Calculated properties

When hexagonal LaTeF in No. 194 is calculated with r2SCAN with spin–orbit coupling (remark: The undoped crystal's own electrons and holes change the coefficient by 10 μV/K or more up to 10¹⁸ per cm³ at 900 K, and the second set's often at heavier doping and lower temperature too. Those values hang on the gap, and on giving electrons and holes the same relaxation time. r2SCAN usually makes a gap too narrow. HSE06 gives these bands a gap of 1.36 eV), the Seebeck tensor component S_aa at 600 K without doping is -52 μV/K, the Seebeck tensor component S_aa at 900 K without doping is -47 μV/K, the c-axis Seebeck coefficient α_c (undoped, T = 600 K) is -544 μV/K and the c-axis Seebeck coefficient α_c (undoped, T = 900 K) is -369 μV/K.